boron phosphide in R$\bar{3}$m, (11$\bar{2}$0) face, film 6.4 angstroms in thickness; r2SCAN+D3(BJ)-ATM; surface energy γ 2.25 J/m2